Within r2SCAN + SOC, Co1 Fe14 Ni1 (space group Cmmm, orthorhombic) is found to have a MAE/V of 0.046 MJ/m³ and a magnetocrystalline energy of 0.0034 meV per magnetic atom.

C18H16N2O4 (space group P-1) was studied in r2SCAN+rVV10 shifted to the HSE06 gap, where its Abbe number V_d equals 9.6.

epsilon-Zn(OH)2 was studied in r2SCAN meta-GGA, where its root-mean-square displacement of zinc atoms along a at 298 K equals 0.112 Å, its rms displacement u_rms of Zn along [010] at T = 298 K equals 0.110 Å, its r.m.s. amplitude of thermal vibration of Zn along the c-axis at T = 298 K equals 0.114 Å, its root-mean-square displacement of oxygen atoms along a at 298 K equals 0.114 Å, its rms displacement u_rms of O along [010] at T = 298 K equals 0.113 Å and its r.m.s. amplitude of thermal vibration of O along the c-axis at T = 298 K equals 0.123 Å.

Within r2SCAN + SOC, Fe5 Mn1 V6 (space group Immm, orthorhombic) is found to have a MAE/V of 0.012 MJ/m³ and a magnetocrystalline energy of 0.0009 meV per magnetic atom.

the CaS(100)/FeGa3(001) heterointerface was studied in r2SCAN+rVV10 with HSE06 band edges, where its valence band lineup (CaS measured from FeGa3) equals -1.54 eV and its conduction band lineup (CaS measured from FeGa3) equals 0.95 eV.

Within r2SCAN with HSE06's shift, a-Ge31Si39Te30 (remark: a learned potential made the glass; this method failed a lab check: Tauc gap, between like materials) is found to have a theoretical Tauc-plot optical bandgap of 0.639 eV.

ordered Hf0.5Zr0.5S3 (space group Pm, monoclinic) was studied in HSE06 + SOC, where its Seebeck coefficient at zero doping and 900 K with 1/τ(E) ∝ DOS(E) equals -857 uV/K.

Within r2SCAN meta-GGA, O4 P1 Tl3 (space group P63, hexagonal) (at 300 K) is found to have a median velocity of phonons carrying heat along the best-conducting direction of 1.0 km/s.

CdTcF6 (space group R-3) was studied in r2SCAN + SOC, where its MAE/V equals -0.43 MJ/m³ and its magnetocrystalline energy equals -0.31 meV per magnetic atom.

Within r2SCAN + SOC, Cr2 Mn3 Te8 (space group P-3m1, trigonal) is found to have a Mn orbital moment for magnetization along the c axis of 0.049 Bohr magnetons and an orbital contribution to the Mn magnetic moment with spins oriented along the a axis of 0.047 Bohr magnetons.

Mn1 Rh1 Ru1 Sn1 (space group F-43m, cubic) was studied in r2SCAN + SOC, where its m_orb(Mn) for M ∥ [1 −1 1] equals 0.023 Bohr magnetons, its m_orb(Rh) for M ∥ [1 −1 1] equals 0.002 Bohr magnetons, its m_orb(Mn) for M ∥ [110] equals 0.024 Bohr magnetons and its m_orb(Rh) for M ∥ [110] equals 0.009 Bohr magnetons.

Within r2SCAN meta-GGA, inverse Heusler Fe2NiSi is found to have a CIE a* of 2 and a b* of 4.

Bi5 Hg2 In1 (space group Cm, monoclinic) was studied in r2SCAN+rVV10, where its single-crystal elastic constant C66 equals 14.9 GPa, its single-crystal elastic constant C15 equals -1.3 GPa, its single-crystal elastic constant C25 equals 0.2 GPa and its single-crystal elastic constant C35 equals -0.1 GPa.

Within r2SCAN+rVV10, Ag1 S3 Se1 Sn2 (space group R-3m, rhombohedral) is found to have a single-crystal elastic constant C33 of 32.0 GPa.

Within r2SCAN + SOC, MgTi2CoIr2Al2 (space group P-4m2) is found to have a MAE/V of -0.41 MJ/m³ and a magnetocrystalline energy of -0.29 meV per magnetic atom.

In2 Ir1 Mg4 Pd1 (space group P-6m2, hexagonal) was studied in r2SCAN meta-GGA, where its principal component of the electric field gradient at the iridium site equals -2.30 ×10²¹ V/m², its η_Q(Ir) equals 0.00, its magnitude of C_Q(Ir) equals 45.4 MHz and its highest NQR transition frequency for Ir equals 22.7 MHz.